Computed values

With r²SCAN, we obtain for Th in fcc Ir at the Σ = 11 symmetric tilt boundary, GB plane (113), rotation axis [1-10] (substituting for Ir 2.3 Å from the boundary plane, one solute atom per 0.86 nm²) (remark: this method missed its lab check) a segregation energy relative to a substitutional site in bulk Ir (negative = favorable segregation) of -0.33 eV.
With B2GP-PLYP-D3(BJ)//ωB97X-D3(BJ), we obtain for the gas-phase dissociative electron attachment e⁻ + TaCl4(OiPr) → TaCl4 + OiPr⁻ (remark: not checked against measurements) an E_th (thermochemical, 0 K) of 2.67 eV.